Simulation summary

When tetragonal (P42/nmc) Hf0.5Zr0.5O2 with Sc on 12.5% of the cation sites and compensating vacancies on 3.12% of the O sites (clamped to the polar phase's (111) plane at 0% biaxial strain, in its own lowest orientation, one quasi-random Hf14Zr14Sc4O62 cell) is calculated with DFT (LDA) (remark: not checked against measurements), the shortest pseudocubic lattice parameter is 5.014 Å, the intermediate pseudocubic lattice constant is 5.015 Å and the longest pseudocubic axis is 5.076 Å. When In-doped, O-deficient tetragonal ZrO2 (P42/nmc) with In on 6.25% of cation sites and compensating vacancies on 1.56% of O sites (epitaxially strained to the (001) plane of the polar phase at -2% biaxial strain, in its own lowest-energy orientation, single Zr30In2O63 SQS) is calculated with r2SCAN+rVV10 (remark: not checked against measurements), the shortest pseudocubic lattice parameter is 4.968 Å, the intermediate pseudocubic lattice constant is 5.126 Å and the longest pseudocubic axis is 5.164 Å. When monoclinic (P21/c) HfO2 with La on 3.12% of the cation sites, Al on 3.12% of the cation sites and compensating vacancies on 1.56% of the O sites (stress-free, one quasi-random Hf30LaAlO63 cell) is calculated with hybrid DFT (HSE06) (remark: not checked against measurements), the shortest pseudocubic lattice parameter is 5.130 Å, the intermediate pseudocubic lattice constant is 5.167 Å and the longest pseudocubic axis is 5.313 Å. We ran DFT (r2SCAN) on tetragonal (P42/nmc) HfO2 with Mo on 12.5% of the cation sites and compensating vacancies on 6.25% of the cation sites (stress-free, one quasi-random Hf26Mo4O64 cell) (remark: not checked against measurements; the tetragonal cell is distorted, and is tetragonal only on average) and found that its shortest pseudocubic lattice parameter is 5.051 Å, its intermediate pseudocubic lattice constant is 5.074 Å and its longest pseudocubic axis is 5.280 Å. When ZrO2, antipolar o-phase (Pbca), Mo on 12.5% and compensating vacancies on 6.25% of cation sites (0 GPa, Zr26Mo4O64 quasirandom supercell, single configuration) is calculated with r2SCAN+rVV10 (remark: not checked against measurements), the shortest pseudocubic lattice parameter is 4.980 Å, the intermediate pseudocubic lattice constant is 5.072 Å and the longest pseudocubic axis is 5.240 Å. We ran r2SCAN+rVV10 on tantalum and nitrogen co-doped monoclinic ZrO2 (P21/c) with cation-site and anion-site dopant fractions of 12.5% and 6.25% respectively (0 GPa, Zr28Ta4O60N4 quasirandom supercell, single configuration) (remark: not checked against measurements) and found that its shortest pseudocubic lattice parameter is 5.114 Å, its intermediate pseudocubic lattice constant is 5.195 Å and its longest pseudocubic axis is 5.297 Å. We ran DFT (LDA) on P21/c-HfO2 (epitaxially strained to the (111) plane of the polar phase at +1% biaxial strain, in its own lowest-energy orientation) (remark: not checked against measurements) and found that its shortest pseudocubic lattice parameter is 4.862 Å, its intermediate pseudocubic lattice constant is 5.013 Å and its longest pseudocubic axis is 5.241 Å. We ran r2SCAN+rVV10 on antipolar orthorhombic (Pbca) ZrO2 (stress-free) and found that its shortest pseudocubic lattice parameter is 5.032 Å, its intermediate pseudocubic lattice constant is 5.083 Å and its longest pseudocubic axis is 5.260 Å. We ran DFT (LDA) on antipolar orthorhombic Pbca ZrO2 with cation fractions of 3.12% gadolinium and 3.12% tantalum (0 GPa, Zr30GdTaO64 quasirandom supercell, single configuration) (remark: not checked against measurements) and found that its shortest pseudocubic lattice parameter is 4.993 Å, its intermediate pseudocubic lattice constant is 5.036 Å and its longest pseudocubic axis is 5.214 Å. We ran DFT (LDA) on vacancy-compensated Ga-doped ZrO2 (monoclinic, P21/c) with 12.5% Ga on cation sites and 3.12% vacancies on O sites (epitaxially strained to the (111) plane of the polar phase at +2% biaxial strain, in its own lowest-energy orientation, single Zr28Ga4O62 SQS) (remark: not checked against measurements) and found that its shortest pseudocubic lattice parameter is 4.900 Å, its intermediate pseudocubic lattice constant is 5.087 Å and its longest pseudocubic axis is 5.270 Å. We ran DFT (PBEsol) on polar orthorhombic (Pca21) Hf0.5Zr0.5O2 with Mg on 3.12% of the cation sites and compensating vacancies on 1.56% of the O sites (clamped to the polar phase's (111) plane at 0% biaxial strain, in its own lowest orientation, one quasi-random Zr16Hf15MgO63 cell) (remark: not checked against measurements) and found that its shortest pseudocubic lattice parameter is 5.041 Å, its intermediate pseudocubic lattice constant is 5.065 Å and its longest pseudocubic axis is 5.235 Å. When P42/nmc-phase Hf0.5Zr0.5O2 with 6.25% W cation substitution compensated by vacancies on 3.12% of the cation sites (0 GPa, Zr15Hf14W2O64 quasirandom supercell, single configuration) is calculated with DFT (r2SCAN) (remark: not checked against measurements; the tetragonal cell is distorted, and is tetragonal only on average), the shortest pseudocubic lattice parameter is 5.082 Å, the intermediate pseudocubic lattice constant is 5.089 Å and the longest pseudocubic axis is 5.242 Å. When monoclinic ZrO2, space group P21/c, with Ba on 6.25% and Mo on 6.25% of cation sites (0 GPa, Zr28Ba2Mo2O64 quasirandom supercell, single configuration) is calculated with r2SCAN+rVV10 (remark: not checked against measurements; the monoclinic phase is strongly distorted), the shortest pseudocubic lattice parameter is 5.181 Å, the intermediate pseudocubic lattice constant is 5.202 Å and the longest pseudocubic axis is 5.448 Å. When (La,Ge):ZrO2, tetragonal P42/nmc, 6.25% La plus 3.12% Ge cation-site substitution with compensating vacancies on 1.56% of O sites (0 GPa, Zr29La2GeO63 quasirandom supercell, single configuration) is calculated with DFT (PBEsol) (remark: not checked against measurements), the shortest pseudocubic lattice parameter is 5.108 Å, the intermediate pseudocubic lattice constant is 5.115 Å and the longest pseudocubic axis is 5.183 Å. We ran DFT (LDA) on polar orthorhombic (Pca21) ZrO2 with Y on 6.25% of the cation sites and compensating vacancies on 1.56% of the O sites (clamped to the polar phase's (001) plane at +3% biaxial strain, in its own lowest orientation, one quasi-random Zr30Y2O63 cell) (remark: not checked against measurements) and found that its shortest pseudocubic lattice parameter is 4.927 Å, its intermediate pseudocubic lattice constant is 5.183 Å and its longest pseudocubic axis is 5.377 Å. We ran r2SCAN+rVV10 on monoclinic ZrO2, space group P21/c, with Ga on 3.12% and Nb on 3.12% of cation sites (0 GPa, Zr30GaNbO64 quasirandom supercell, single configuration) (remark: not checked against measurements) and found that its shortest pseudocubic lattice parameter is 5.117 Å, its intermediate pseudocubic lattice constant is 5.207 Å and its longest pseudocubic axis is 5.295 Å. When tetragonal (P42/nmc) Hf0.5Zr0.5O2 with Ti on 6.25% of the cation sites (clamped to the polar phase's (111) plane at -3% biaxial strain, in its own lowest orientation, one quasi-random Hf15Zr15Ti2O64 cell) is calculated with r2SCAN+rVV10 (remark: not checked against measurements; the tetragonal cell is distorted, and is tetragonal only on average), the shortest pseudocubic lattice parameter is 5.093 Å, the intermediate pseudocubic lattice constant is 5.100 Å and the longest pseudocubic axis is 5.253 Å. When vacancy-compensated Y-doped Hf0.5Zr0.5O2 (monoclinic, P21/c) with 6.25% Y on cation sites and 1.56% vacancies on O sites (epitaxially strained to the (001) plane of the polar phase at -1% biaxial strain, in its own lowest-energy orientation, single Hf15Zr15Y2O63 SQS) is calculated with r2SCAN+rVV10 (remark: not checked against measurements), the shortest pseudocubic lattice parameter is 5.004 Å, the intermediate pseudocubic lattice constant is 5.210 Å and the longest pseudocubic axis is 5.338 Å. We ran DFT (r2SCAN) on Al,Ta:Hf0.5Zr0.5O2, orthorhombic Pbcn, 3.12% Al + 3.12% Ta on cation sites (0 GPa, Hf15Zr15AlTaO64 quasirandom supercell, single configuration) (remark: not checked against measurements) and found that its shortest pseudocubic lattice parameter is 4.925 Å, its intermediate pseudocubic lattice constant is 5.206 Å and its longest pseudocubic axis is 5.708 Å. When monoclinic ZrO2 (P21/c) alloyed with Ce at 3.12% of the metal sites (0 GPa, Zr31CeO64 quasirandom supercell, single configuration) is calculated with r2SCAN+rVV10, the shortest pseudocubic lattice parameter is 5.141 Å, the intermediate pseudocubic lattice constant is 5.244 Å and the longest pseudocubic axis is 5.298 Å. We ran DFT (PBEsol) on tetragonal (P42/nmc) Hf0.5Zr0.5O2 with Sr on 3.12% of the cation sites and compensating vacancies on 1.56% of the O sites (clamped to the polar phase's (111) plane at -2% biaxial strain, in its own lowest orientation, one quasi-random Zr16Hf15SrO63 cell) (remark: not checked against measurements; the tetragonal cell is distorted, and is tetragonal only on average) and found that its shortest pseudocubic lattice parameter is 5.089 Å, its intermediate pseudocubic lattice constant is 5.101 Å and its longest pseudocubic axis is 5.123 Å. We ran DFT (PBEsol) on scandium and fluorine co-doped monoclinic HfO2 (P21/c) with cation-site and anion-site dopant fractions of 6.25% and 3.12% respectively (0 GPa, Hf30Sc2O62F2 quasirandom supercell, single configuration) (remark: not checked against measurements) and found that its shortest pseudocubic lattice parameter is 5.102 Å, its intermediate pseudocubic lattice constant is 5.168 Å and its longest pseudocubic axis is 5.275 Å. We ran DFT (LDA) on antipolar orthorhombic (Pbca) ZrO2 with La on 6.25% of the cation sites and compensating vacancies on 1.56% of the O sites, with the dopants filling adjacent cation planes in turn, normal to the polar phase's c axis (Zr30La2O63 periodic cell, no epitaxial constraint, relaxed lattice) (remark: not checked against measurements) and found that its shortest pseudocubic lattice parameter is 5.022 Å, its intermediate pseudocubic lattice constant is 5.065 Å and its longest pseudocubic axis is 5.228 Å. When (Gd,Ge):HfO2, tetragonal P42/nmc, 12.5% Gd plus 6.25% Ge cation-site substitution with compensating vacancies on 3.12% of O sites (0 GPa, Hf26Gd4Ge2O62 quasirandom supercell, single configuration) is calculated with r2SCAN+rVV10 (remark: not checked against measurements; the tetragonal cell is distorted, and is tetragonal only on average), the shortest pseudocubic lattice parameter is 5.085 Å, the intermediate pseudocubic lattice constant is 5.126 Å and the longest pseudocubic axis is 5.131 Å. When Ba-doped, O-deficient tetragonal ZrO2 (P42/nmc) with Ba on 6.25% of cation sites and compensating vacancies on 3.12% of O sites (epitaxially strained to the (111) plane of the polar phase at -2% biaxial strain, in its own lowest-energy orientation, single Zr30Ba2O62 SQS) is calculated with DFT (r2SCAN) (remark: not checked against measurements; the tetragonal cell is distorted, and is tetragonal only on average), the shortest pseudocubic lattice parameter is 5.121 Å, the intermediate pseudocubic lattice constant is 5.162 Å and the longest pseudocubic axis is 5.230 Å. We ran DFT (r2SCAN) on polar orthorhombic (Pca21) HfO2 with Si on 6.25% of the cation sites (clamped to the polar phase's (001) plane at -2% biaxial strain, in its own lowest orientation, one quasi-random Hf30Si2O64 cell) (remark: not checked against measurements) and found that its shortest pseudocubic lattice parameter is 4.897 Å, its intermediate pseudocubic lattice constant is 5.096 Å and its longest pseudocubic axis is 5.192 Å. When ZrO2 in the monoclinic P21/c structure, Y content 6.25% of cation sites, oxygen-vacancy content 1.56% compensating and 1.56% uncompensated, per oxygen site (0 GPa, Zr30Y2O62 quasirandom supercell, single configuration) is calculated with DFT (PBEsol) (remark: not checked against measurements), the shortest pseudocubic lattice parameter is 5.160 Å, the intermediate pseudocubic lattice constant is 5.209 Å and the longest pseudocubic axis is 5.317 Å. We ran hybrid DFT (HSE06) on vacancy-compensated Mg-doped HfO2 (monoclinic, P21/c) with 3.12% Mg on cation sites and 1.56% vacancies on O sites (0 GPa, Hf31MgO63 quasirandom supercell, single configuration) (remark: not checked against measurements) and found that its shortest pseudocubic lattice parameter is 5.130 Å, its intermediate pseudocubic lattice constant is 5.168 Å and its longest pseudocubic axis is 5.298 Å. When tetragonal (P42/nmc) ZrO2 with Y on 12.5% of the cation sites and Ta on 12.5% of the cation sites (stress-free, one quasi-random Zr24Y4Ta4O64 cell) is calculated with DFT (r2SCAN) (remark: not checked against measurements), the shortest pseudocubic lattice parameter is 5.118 Å, the intermediate pseudocubic lattice constant is 5.132 Å and the longest pseudocubic axis is 5.219 Å. When gallium and fluorine co-doped monoclinic Hf0.5Zr0.5O2 (P21/c) with cation-site and anion-site dopant fractions of 3.12% and 1.56% respectively (0 GPa, Zr16Hf15GaO63F quasirandom supercell, single configuration) is calculated with DFT (LDA) (remark: not checked against measurements), the shortest pseudocubic lattice parameter is 5.066 Å, the intermediate pseudocubic lattice constant is 5.150 Å and the longest pseudocubic axis is 5.236 Å. We ran DFT (r2SCAN) on tetragonal (P42/nmc) ZrO2 with Ce on 12.5% of the cation sites, with the dopants filling adjacent cation planes in turn, normal to the polar phase's a axis (stress-free, Zr28Ce4O64 cell) and found that its shortest pseudocubic lattice parameter is 5.134 Å, its intermediate pseudocubic lattice constant is 5.135 Å and its longest pseudocubic axis is 5.266 Å. When antipolar orthorhombic Pbca ZrO2 with cation fractions of 3.12% yttrium and 3.12% tantalum (0 GPa, Zr30YTaO64 quasirandom supercell, single configuration) is calculated with DFT (r2SCAN) (remark: not checked against measurements), the shortest pseudocubic lattice parameter is 5.049 Å, the intermediate pseudocubic lattice constant is 5.102 Å and the longest pseudocubic axis is 5.271 Å.